First-principles data

Ti3TaCo4Al4 [Pmm2] was studied in r2SCAN, where its maximum distance from Ta to its first-shell neighbors equals 2.831 angstrom.
Pt2Al3 [P-3m1] was studied in r2SCAN, where its volume per atom equals 15.9 Å³ per atom.
Within SevenNet-l3i5 (machine-learned potential), Fe2Ni3Ge [P-3m1] (remark: without LO-TO splitting) is found to have a maximum zone-center phonon frequency (no LO-TO splitting) of 273 cm⁻¹.
C9H6FeO8 [P-1] (at 1 GPa) was studied in rVV10 (remark: without LO-TO splitting), where its maximum zone-center phonon frequency (no LO-TO splitting) equals 3119 cm⁻¹.
Within r2SCAN, Sn3Sb [I-42d] is found to have a mass per unit volume of 7.076 g/cm^3, an average nearest-neighbour interatomic distance of 3.059 angstrom, a cell length a of 8.379 angstrom, a lattice constant c of 6.389 angstrom and a mean Sb-site bond distance (CN = 6) of 3.123 angstrom.
Within HSE06, Ni5AgIn9 [P31m] ((0001) biaxial strain, ε = +1%) (remark: doubtful) is found to have a ΔE vs. the undeformed cell of 2.349 meV atom⁻¹.
Within HSE12s, BaZnAlGa2 [Imm2] is found to have a volume per atom of 22.6 Å³ per atom.
Co2Pd2Ni3 [C2/m] was studied in LDA+SOC, where its average DOS within approximately ±0.2 eV of the Fermi level equals 1.130 states/eV per atom, its maximum atom-resolved spin moment equals 1.749 Bohr magnetons and its maximum absolute local orbital moment equals 0.079 Bohr magnetons.
Pt5ZnAl2 [Cmmm] (on the lattice of Ni5ZnAl2) was studied in LDA, where its average DOS within approximately ±0.2 eV of the Fermi level equals 0.121 states/eV per atom.
Within r2SCAN, Ba3WO6 (tribarium tungstate) [Fm-3m] (under 10 GPa) is found to have a mh* (harmonic average over directions) of 0.729 m_e.
Within PET-OMat-S (machine-learned potential), AgIn2PSe2 [I-4m2] is found to have a min. optical phonon freq. at Γ (imag. as negative) of 36.59 cm⁻¹.
Ag2Bi2ZrO4Se2 [I4/mmm] was studied in BEEF-vdW, where its electron band mass equals 0.24 m_e.
MnIn2AlO6 [R3] was studied in AM05, where its average DOS within approximately ±0.2 eV of the Fermi level equals 0.379 states/eV per atom, its spin polarisation in the vicinity of the Fermi level equals 100 % and its maximum atom-resolved spin moment equals 3.572 Bohr magnetons.
Within r²SCAN+rVV10, Sn3PtS6Se2 [C2/m] is found to have a theoretical Eg of 1.21 eV.
Mg2PdAl [P4/mmm] was studied in WC, where its average DOS within approximately ±0.2 eV of the Fermi level equals 0.340 states/eV per atom and its mean carrier speed at the Fermi energy equals 9.314 10⁵ m/s.
Ta5Co [P4/mmm] was studied in r²SCAN-L, where its theoretical Eg equals 0.00 eV.